- Cu4MgTi in P4/mmm: DFT-r2SCAN nearest neighbours (Cu–Cu) 2.52 Å, nearest neighbours (Ti–Cu) 2.61 Å, nearest neighbours (Mg–Cu) 2.69 Å
- NiS2Zr6 in P-62m: DFT-r2SCAN nearest neighbours (Zr–Ni) 2.57 Å, nearest neighbours (Zr–S) 2.78 Å
- Fe2Ge7Y3 in Cmmm: DFT-r2SCAN nearest neighbours (Fe–Ge) 2.31 Å, nearest neighbours (Y–Ge) 2.97 Å
- SrPtGe2Si in I4mm: DFT-r2SCAN nearest neighbours (Pt–Si) 2.37 Å, nearest neighbours (Pt–Ge) 2.53 Å, nearest neighbours (Sr–Ge) 3.30 Å
- Zn(HSeO3)2 in P21/c: DFT-r2SCAN nearest neighbours (H–O) 1.01 Å, nearest neighbours (Se–O) 1.67 Å, nearest neighbours (Zn–O) 2.05 Å
- Co7Rh3 in C2/m: DFT-r2SCAN nearest neighbours (Co–Rh) 2.52 Å, nearest neighbours (Co–Co) 2.53 Å
- C17H19ClN2O in P-1: r²SCAN+rVV10 nearest neighbours (H–O) 1.02 Å, nearest neighbours (C–H) 1.08 Å, nearest neighbours (N–N) 1.27 Å, nearest neighbours (C–O) 1.33 Å, nearest neighbours (C–C) 1.38 Å, nearest neighbours (C–N) 1.38 Å
- SrTeSe2 in Pmn21: r²SCAN+rVV10 nearest neighbours (Te–Se) 2.65 Å, nearest neighbours (Sr–Se) 3.11 Å